compound & case & functional & remark & result \\
\hline
GaN (10$\bar{1}$0) surface, bare before adsorption, with 4.1 × 10¹⁴ Cl atoms/cm² adsorbed & reaction 1/2 Cl2(g) → Cl(surface), A = 0.99 nm² per surface cell & HSE06//r²SCAN+rVV10 & not checked against measurements & mean reaction energy between zero coverage and this coverage -1.36 eV; mean energy change of the reaction on going from 2.0 nm⁻² to this coverage -1.28 eV \\
initially clean α-Al$_{2}$O$_{3}$(1$\bar{1}$02) surface with 4.1 O atoms per nm² each replaced by 2 F & reaction O(surface) + F2(g) → 2 F(surface) + 1/2 O2(g), A = 1.22 nm² per surface cell & rev-vdW-DF2//r²SCAN+rVV10 & not checked against measurements; a rebuilt layer, which a real surface needn't reach & mean reaction energy between zero coverage and this coverage -5.07 eV \\